Computed values

We ran transition-state theory on rev-vdW-DF2//r²SCAN+rVV10 (no better than guessing on published processes) on the initial uptake of MoCl5 after the inhibitor butylphosphonic acid (100 Pa; a layer with a one-molecule gap in each cell wherever it stays) on bare Mo(110) versus amorphous SiO2 with 4.1 OH per nm² (precursor at 10 Pa) (remark: this method missed its lab check on sticking probabilities; first steps on ideal surfaces, not a film's selectivity; one patch of a glass that a learned potential made; the limits are for a further step that takes 1 s or no time; the slab has a lower form; this approach missed its lab check on selectivity) and found that its log10 uptake-rate ratio, Mo(110) over SiO₂, at 250 °C (lower bound) is -4.3 and its orders of magnitude by which uptake on Mo(110) is faster than on SiO₂ at 250 °C, upper limit is 0.9.